DFT results

HfO2(-111) (monoclinic, clean surface), intact adsorbed Si2H6, θ = 0.76 nm⁻² by r²SCAN on r²SCAN+rVV10 geometries (remark: at best metastable, as a reacted form is lower) → adsorbate-induced vacuum level shift relative to the adsorbate-free surface 0.20 eV
α-Al2O3, Mo_i, charge +2, spin 1, about S6 symmetry, nucleus: Mo with 6 O at 2.07 Å and 2 Al at 2.30 Å, part of the defect and with the most spin by HSE (remark: transition-metal guests' couplings missed their lab check; the orbital term is left out, and may be large) → ⁹⁵Mo Fermi contact coupling 103 MHz, anisotropic ⁹⁵Mo hyperfine constant b (A∥ = a + 2b) 11.4 MHz
elementary step CHCCHCH(O)CC* + * → CHCCHCHO* + C2* on Rh(100) by rev-vdW-DF2 (remark: this method missed its lab check; the saddle has no imaginary mode on a rigid slab) → activation energy from the adsorbed reactant 0.97 eV
CoSi2 (space group Fm-3m), Vac_Si^{×}, reference state for the removed atom: pure Si by RPBE on rescaled r²SCAN geometries (remark: not checked against measurements) → defect formation energy 2.0 eV
amorphous InGaZnO4 surface at a coverage of 6.9 OH per nm², C atom (in C4H12HfN2; bonded to 3 H and N; one of 4 alike) of the adsorbed product of the step O-H* + O-Hf(NMe2)3* → (O)2Hf(NMe2)2* + HNMe2 (earlier: Hf(NMe2)4 binds at O-H and loses NMe2 as HNMe2), θ = 0.86 nm⁻² by HSE06 ΔSCF on r²SCAN+rVV10 geometries (remark: its lab check passed, but had no case like this; one small patch, and a learned potential made the glass; the surface is metastable, as it has a lower form; the product may have lower forms) → C 1s binding energy (referenced to the vacuum level of the adsorbate-free surface, calibrated to one measured line) 290.11 eV
Si3Ge (P-4m2) with V on 6.25% of the Ge sites (7.5×10²⁰ cm⁻³), ordered alloy, periodic array of neutral dopants, at the undoped r2SCAN lattice, no spin-orbit coupling by HSE06 on r²SCAN geometries (remark: not checked against measurements) → mean energy of the fourth-lowest minority-spin V d level in the conduction band (above the valence band edge) 3.02 eV, bottom of the fourth-lowest minority-spin V d level in the conduction band (above the valence band edge) 2.96 eV, top of the fourth-lowest minority-spin V d level in the conduction band (above the valence band edge) 3.09 eV, filling of the fourth-lowest minority-spin V d level in the conduction band 0.0 %, share on V of the fourth-lowest minority-spin V d level in the conduction band 31 %
WF6 on the Si-terminated (112) surface of tetragonal WSi2 bearing 4.8 CH3 species per nm², supercell area of 1.24 nm² by RPBE//rev-vdW-DF2 (remark: the same calculation in rev-vdW-DF2 missed its lab check on clean surfaces) → adsorption energy, with more negative values meaning stronger binding -0.01 eV
orthorhombic Sb2Se3, Ni_i by HSE (remark: a lower state may be missing; a further charge may be stable; a charge may not be stable; this method missed its lab check) → highest stable charge q 3 e
reaction Ru(C6H6)(chd)* + O* → Ru(cyclo[CH2CHCHCHCHCH])(C6H6)* + OH* on Ru(10-15) precovered with 5.9 O per nm², 1.69 nm² cell, chd: 1,3-cyclohexadiene by rev-vdW-DF2 (remark: this method missed its lab check on clean surfaces' barriers; the layer rearranges into a higher form than its reference, and a lower one may exist; an adsorbate's ring lies on the surface, and has nearly left its metal; the barrier may be far too high, as the path may not begin at the reactant's lowest pose; the search may have missed a lower arrangement of the layer) → E_act vs. separately adsorbed reactants 1.73 eV
wurtzite GaN, Be_Ga–Vac_Ga, total spin moment of 1 μB in the +1 charge state and 0 μB in the 0 charge state, with a metastable structure in the 0 charge state by HISS (remark: the same atoms are lower as another defect) → generalised configuration coordinate offset ΔQ between the +1 and 0 charge states 1.63 amu^½ Å, largest single-atom relaxation between charge states +1 and 0 0.13 Å
AlN(10-10), with one NH2 on each top Al and one H on each top N, band of the rock of NH2 bonded to Al (mixed with the Al-N stretch of NH2 bonded to Al; 4 modes per cell) at the reacting site after the step N-H* + N-Hf(NH2)3* → (N)2Hf(NH2)2* + NH3 (earlier: HfCl4 binds at N-H and loses Cl as HCl, then NH3 replaces the grafted group's Cl with NH2, releasing HCl (three times)), 0.9 nm² cell by r²SCAN+rVV10 (remark: the product may have lower forms) → relative contribution of the named vibration to the band 34 %
CH3CH2I* → CH2CH2I* + H* on Ir(111) at a MeCp precoverage of 1.9 nm⁻², supercell area of 1.61 nm² by RPBE//rev-vdW-DF2 (remark: not checked against measurements) → Δ_rE for separately adsorbed species 0.40 eV